DFT results

| compound | space group | case | theory | a [angstrom] | cell length b [angstrom] | lattice constant c [angstrom] | theoretical density [g cm⁻³] | average nearest-neighbor distance [angstrom] | minimum first-shell coordination distance d_min of Sb [angstrom] |
|---|---|---|---|---|---|---|---|---|---|
| InAu₂Sb | Pm | +0.75% uniaxial strain along [010] | r2SCAN | 4.128 | 3.957 | 5.578 | 11.81 | 2.804 | 2.809 |